DFT results

We ran r2SCAN+rVV10 on a-Sn0.72Zn0.28Ox (remark: a learned potential made the glass) and found that its density ρ is 6.425 g/cm^3, its elastic modulus (E) is 115 GPa, its cation coordination number (mean) is 5.53, its average bond length is 2.054 Å and its ΔEf is -1.71 eV/atom.
When amorphous Si81Al19 oxynitride with 48% N is calculated with r2SCAN+rVV10 (remark: a learned potential made the glass), the density ρ is 2.875 g/cm^3, the elastic modulus (E) is 171 GPa, the cation coordination number (mean) is 4.04, the average bond length is 1.720 Å and the ΔEf is -2.00 eV/atom.
We ran r2SCAN+rVV10 on a-Zr0.84La0.16O1.92 (remark: a learned potential made the glass) and found that its density ρ is 5.611 g/cm^3, its elastic modulus (E) is 125 GPa, its cation coordination number (mean) is 6.61, its average bond length is 2.200 Å and its ΔEf is -3.69 eV/atom.
We ran r2SCAN+rVV10 on a-In0.74Hf0.19W0.07O1.7 (remark: a learned potential made the glass) and found that its density ρ is 7.456 g/cm^3, its elastic modulus (E) is 111 GPa, its cation coordination number (mean) is 5.82, its average bond length is 2.130 Å and its ΔEf is -2.23 eV/atom.
We ran r2SCAN+rVV10 on a-Si0.59Zr0.34Ba0.07O1.93 (remark: a learned potential made the glass) and found that its density ρ is 3.461 g/cm^3, its elastic modulus (E) is 70.4 GPa, its cation coordination number (mean) is 4.87, its average bond length is 1.946 Å and its ΔEf is -3.20 eV/atom.
When amorphous Si63Al37 oxynitride with 21% N is calculated with a learned potential, the density ρ is 2.625 g/cm^3, the number density (ρN) is 78.42 atoms/nm³ and the mean coordination number (CN) of cations is 4.094.
We ran r2SCAN+rVV10 on a-Zr0.41Hf0.37La0.22O1.89 (remark: a learned potential made the glass) and found that its density ρ is 7.019 g/cm^3, its elastic modulus (E) is 120 GPa, its cation coordination number (mean) is 6.54, its average bond length is 2.217 Å and its ΔEf is -3.72 eV/atom.
When a-Te0.8Sb0.09P0.06S0.05 is calculated with r2SCAN+rVV10 (remark: a learned potential made the glass), the density ρ is 5.542 g/cm^3, the elastic modulus (E) is 19.7 GPa, the mean coordination number is 2.44, the average bond length is 2.795 Å and the ΔEf is 0.0901 eV/atom.
When amorphous Fe64B26Si10 is calculated with r²SCAN (remark: a learned potential made the glass), the density ρ is 6.858 g/cm^3, the mean coordination number is 11.8, the average bond length is 2.422 Å and the ΔEf is -0.0624 eV/atom.
We ran r2SCAN+rVV10 on amorphous Al63Mg37 oxide (remark: a learned potential made the glass) and found that its density ρ is 3.002 g/cm^3, its elastic modulus (E) is 134 GPa, its cation coordination number (mean) is 4.52, its average bond length is 1.884 Å and its ΔEf is -3.12 eV/atom.
When a-La0.52Hf0.33Nb0.15O1.81 is calculated with r2SCAN+rVV10 (remark: a learned potential made the glass), the density ρ is 6.923 g/cm^3, the elastic modulus (E) is 92.5 GPa, the cation coordination number (mean) is 6.52, the average bond length is 2.302 Å and the ΔEf is -3.63 eV/atom.
When a-In0.57Si0.28Zr0.15O1.72 is calculated with r2SCAN+rVV10 (remark: a learned potential made the glass), the density ρ is 5.418 g/cm^3, the elastic modulus (E) is 95.4 GPa, the cation coordination number (mean) is 5.27, the average bond length is 2.037 Å and the ΔEf is -2.43 eV/atom.